Computed values

Calculations on Ca5MnP4 (Cm) with DFT (r2SCAN) yield a net moment of 0.00 μB per atom.

Calculations on La2Pt4ZnGa3 (P-4m2) with DFT (r2SCAN) yield a permittivity at 633 nm (ε1) of -5.5 and a permittivity at 633 nm (ε2) of 14.